Computed values

TaMo₂Si₂C₅ (space group P3m1, No. 156) was studied in r²SCAN, where its a-axis lattice constant equals 3.160 Å and its unit-cell parameter c equals 13.99 Å.
Te_Se in B1 scandium monoselenide (substitution level 1/16) was studied in r²SCAN, where its a-axis lattice constant equals 5.492 Å, its average distance from the impurity site to the 6 nearest atoms equals 2.899 Å and its relative variation of the volume per atom equals 1.664 %.
Within r²SCAN, Ga_Bi (site 1 of 2) in rhombohedral barium bismuthate (substitution level 1/6) is found to have an a-axis lattice constant of 6.052 Å, a unit-cell parameter c of 14.86 Å, an average distance from the impurity site to the 6 nearest atoms of 2.046 Å and a relative variation of the volume per atom of -5.223 %.
Within r²SCAN, Sr2CaSnTe4 (space group P2/m) is found to have an a-axis lattice constant of 8.031 Å, a unit-cell edge length b of 4.631 Å and a unit-cell parameter c of 8.046 Å.